First-principles data

monoclinic Ca₂La₂O₂S₃ [C2/m]
functional: DFT-PBEsol
remark: doubtful: it relaxed to a cell whose proportions differ from the given one's by over 8%
frequency of the lowest Γ-point optical mode (negative values denote imaginary frequencies): 83.86 cm⁻¹
average ε∞: 5.009
zero-frequency electronic refractive index (directional average): 2.238